## hydroxylated anatase TiO2(001), with 4.7 terminal OH per nm², O atom (in F2HOTi; bonded to H and Ti, and to Ti of the surface; donating an H bond to O) of the adsorbed product of the step O-TiF3* + H2O → O-TiF2(OH)* + HF (earlier: TiF4 binds at O-H and loses F as HF), coverage 0.78 per nm²
HSE06 ΔSCF on r²SCAN+rVV10 geometries results
remark: its lab check passed, but had no case like this; the real surface's full reconstruction is left out; the product may have lower forms
EB(O 1s) (adsorbate-free surface E_vac = 0, calibrated to one experimental line): 536.81 eV
ΔEB(O 1s) relative to the substrate line: 1.06 eV

## TaSi2 (tantalum disilicide) [P6222, No. 180], Os diffusing interstitially
PBEsol on r²SCAN geometries results
remark: not checked against measurements
activation energy for migration in the [001] direction: 2.01 eV
barrier to long-range 3D migration: 2.14 eV
highest saddle-point energy along the Os diffusion path relative to bulk Os: 5.59 eV

## amorphous gallium zinc oxide with an atomic Ga:Zn ratio of 5:1, Ga atom (bonded to 5 O; to 4 O without the defect; 3.79 Å from the defect) at interstitial H (charge -1; as H on metal; nearest metals Ga at 1.6 Å, Ga at 2.6 Å, Ga at 2.7 Å, Ga at 2.8 Å and Zn at 2.9 Å)
LAK on r²SCAN geometries results
remark: such values missed their lab check; a learned potential made the glass; usually not the lowest form at this charge; the sign means little, as η is near 1
⁷¹Ga QCC (C_Q): -9.4 MHz

## amorphous In-Ga-Zn oxide (In:Ga:Zn = 2:1:2), O atom (bonded to 1 In, 1 Ga and 2 Zn; 3.70 Å from the defect) at an O vacancy with one H 2.9 Å away (charge -1; as H on metal; the missing O was bonded to 2 Ga and 1 Zn; the metals nearest to the vacant site are In at 2.1 Å, In at 2.1 Å, Zn at 2.2 Å, Zn at 3.3 Å and Ga at 3.4 Å)
LAK on r²SCAN geometries results
remark: such values missed their lab check; a learned potential made the glass; it may ionize in a larger cell; metals trap two of the electrons, and in HSE06 such forms are almost never as stable as charge +1; includes a lasting rearrangement of the glass
¹⁷O C_Q: -2.03 MHz

## cleavage of hydrogen from surface-bound CH2N, with HCN and H both staying adsorbed, on Ni2Al3(10-11) terminated by aluminum
rev-vdW-DF2 results
remark: not checked against measurements
reaction energy for separately adsorbed reactants and products: 0.16 eV

## Cu (copper) [Fm-3m, No. 225], pair of substitutional vanadium (replacing copper) and interstitial carbon atoms, 108-site supercell, pair separation 1.83 Å, 4 common host neighbors, C coordinated by 5 Cu
r2SCAN meta-GGA results
shortest carbon-copper distance: 1.93 Å

## rutile tin dioxide [P42/mnm, No. 136], Ga-Sb pair (Ga_Sn–Sb_Sn), charge +1, spin 1/2, about Cs symmetry, nucleus: Sn with 6 O at 2.05 to 2.09 Å, 4.72 Å from the atom with the most spin, mean of 2 alike
PBEsol on HSE06 geometries results
remark: the isotropic part lacks core polarization
a_iso(¹¹⁹Sn): 35.0 MHz
axial component b of the tin-119 hyperfine tensor (A∥ = A_iso + 2b): -0.14 MHz

## Si-O scission of Si(C(CH3)3)(OH)2-OSiH3 by H3PO4, aqueous phase, low-k or silane-monolayer cluster model, extra explicit waters: 3, etchant: 1 M, mechanism: associative
ωB97M-V/C-PCM//B3LYP-D4 results
remark: this method missed its lab check; in ωB97M-V/SMD it lies below a neighboring minimum, so is no barrier from that side
G(TS2) − G(separated reactants) for H transfer at 25 °C: 94.5 kJ mol⁻¹
free energy of the H-transfer transition state TS3 relative to the isolated reactants at 25 °C: 91.3 kJ mol⁻¹